Computed values

| compound | symmetry | theory | remark | result |
|---|---|---|---|---|
| Ba₁₃In₂ | P1̄ | DFT-r2SCAN | metallic, and in good metals electrons carry most of the heat | K/μ 1.79; longitudinal speed of sound 2.08 km/s; shear-wave speed cs 1.18 km/s; average sound velocity 1.31 km/s; T_Debye 101 K; minimal lattice thermal conductivity (k_min) 0.16 W/(m·K) |
| potassium tetrachloridoferrate(III) | Pnna | r²SCAN+U+rVV10 | - | K/μ 2.22; longitudinal speed of sound 3.13 km/s; shear-wave speed cs 1.66 km/s; average sound velocity 1.86 km/s; T_Debye 182 K; minimal lattice thermal conductivity (k_min) 0.39 W/(m·K) |
| HfMnRh₂ | P4/mmm | DFT-r2SCAN | - | magnitude of the Mn spin magnetic moment with spin-orbit coupling 4.06 μ_B; magnitude of the Rh spin magnetic moment with spin-orbit coupling 0.40 μ_B; total spin moment M_spin with spin–orbit coupling (SOC) 4.77 μB per formula unit |
| Ti₃Ir₂Cu | Cmmm | DFT-r2SCAN | - | reflectivity at 450 nm 43 %; reflectivity at 550 nm 47 %; reflectivity at 633 nm 56 %; reflectivity at 650 nm 57 % |
| La₄Ag | I4/mmm | DFT-r2SCAN | - | volume-specific absorption cross-section σ_abs/V of a small sphere in H₂O (400–700 nm) 17 μm²/μm³; volume-specific absorption cross-section σ_abs/V of a small sphere in H₂O (700–1350 nm) 4.1 μm²/μm³ |
| V12Al3C8 | P63/mcm | DFT-r2SCAN | - | imaginary part of the interband dielectric function at 0.5 eV 65; imaginary part of the interband dielectric function at 0.75 eV 36; imaginary part of the interband dielectric function at 1 eV 26; imaginary part of the interband dielectric function at 1.25 eV 29; imaginary part of the interband dielectric function at 1.5 eV 27; imaginary part of the interband dielectric function at 2 eV 23 |
| LaCo6As4 | P-6m2 | DFT-r2SCAN | - | DOS at the Fermi level 0.54 per eV per atom |
| YZnInTe₃ | Pnma | r²SCAN+rVV10 | - | EFG Vzz (Y) 2.77 ×10²¹ V/m²; η of the EFG at Y 0.47; EFG Vzz (Zn) -1.82 ×10²¹ V/m²; η of the EFG at Zn 0.72; magnitude of e²qQ/h at the Zn site 5.38 MHz; max. NQR freq. (Zn) 1.49 MHz |
| Fr₂MnBr₆ | Fm3̄m | r²SCAN+U+rVV10 shifted to the HSE06 gap | - | direct-transition absorption coefficient α(589 nm) 37 per μm; ideal PCE at 0.5 μm absorber thickness (direct transitions only) 23.6 % |
| RbSc2Cl6 | C2/m | r²SCAN+rVV10 | - | hole effective mass along b 5.8 mₑ; [101̄] hole mass 15 mₑ |
| Rb₂BiPuTe₄ | P2/m | r²SCAN+rVV10 | - | hole effective mass along b 0.22 mₑ; hole eff. mass (c direction) 28 mₑ |
| Pd8Bi2Se | C2/m | DFT-r2SCAN | - | volume-specific absorption cross-section σ_abs/V of a small sphere in H₂O (400–700 nm) 16 μm²/μm³; volume-specific absorption cross-section σ_abs/V of a small sphere in H₂O (700–1350 nm) 5.0 μm²/μm³ |
| Sc₂NbSi₂ | P4/mbm | DFT-r2SCAN | - | V/N 18 A^3/atom |
| Rb₂K₂HgSb₂ | R3̄m | r²SCAN+rVV10 | - | first-neighbor distance r(Hg–Sb) 2.66 Å; first-neighbor distance r(K–Sb) 3.47 Å; first-neighbor distance r(Rb–Sb) 3.74 Å |
| KGdSeS | R3m | r²SCAN+rVV10 | - | convex hull distance ΔE_hull 4 meV per atom; atomization energy per atom 4.84 eV per atom; crystal density 4.63 g/cm³ |
| CrNb₃(PO₄)₆ | R3 | r²SCAN+U | - | electron occupation of the 2p subshell per oxygen atom 5.0; band center ε_2p − E_VBM of occupied O states -3.71 eV |
| TaNiRhCu | I-4m2 | DFT-r2SCAN | - | EFG Vzz (Ta) -4.57 ×10²¹ V/m²; η of the EFG at Ta 0.00; magnitude of e²qQ/h at the Ta site 350 MHz; max. NQR freq. (Ta) 75.0 MHz; EFG Vzz (Ni) 0.85 ×10²¹ V/m²; η of the EFG at Ni 0.00 |
| Ba₃FeTa₂O₉ | C2/m | r²SCAN+U | - | EFG Vzz (Fe) 18.9 ×10²¹ V/m²; η of the EFG at Fe 0.11; EFG Vzz (Ta) 3.29 ×10²¹ V/m²; η of the EFG at Ta 0.01; magnitude of e²qQ/h at the Ta site 252 MHz; max. NQR freq. (Ta) 54.0 MHz |
| In4Sn4Bi3 | P-1 | r²SCAN+rVV10 | - | V/N 28 A^3/atom |
| V2OF5 | Pc | DFT-HSE06 | - | magnitude of the largest V magnetic moment within atomic spheres 1.49 μ_B; magnitude of the largest O magnetic moment within atomic spheres 0.16 μ_B |
| NaCu₂NpCl₈ | P1̄ | r²SCAN+rVV10 | - | hole mass 10° off the bc-plane normal 3.1 mₑ; hole mass along an axis tilted 5° from [011̄] 7.6 mₑ; hole mass along an axis tilted 21° from [011] 16 mₑ |
| La₈SiAs₃Te₄ | R3̄m | r²SCAN+rVV10 | - | orbital-resolved DOS at EF for La 5d (eV⁻¹ per La atom) 0.64; orbital-resolved DOS at EF for La 4f (eV⁻¹ per La atom) 0.087; orbital-resolved DOS at EF for Si 3p (eV⁻¹ per Si atom) 0.12; orbital-resolved DOS at EF for As 4s (eV⁻¹ per As atom) 0.002; orbital-resolved DOS at EF for As 4p (eV⁻¹ per As atom) 0.063; orbital-resolved DOS at EF for Te 5s (eV⁻¹ per Te atom) 0.002 |
| TlMn₃O₈ | C2/m | r²SCAN+U | - | first-neighbor distance r(Mn–O) 1.61 Å; first-neighbor distance r(Tl–O) 2.81 Å |
| C₂₀H₁₄O₁₀Zn | P1̄ | r²SCAN+rVV10 | - | bulk modulus B0 22 GPa |